Simulation summary

compound & space group & method & elastic shear modulus [GPa] & Young's modulus (Y) [GPa] \\
\hline
monoclinic O$_{17}$P$_{6}$Sr$_{2}$ & P2$_{1}$, No. 4 & r2SCAN meta-GGA & 27 & 63 \\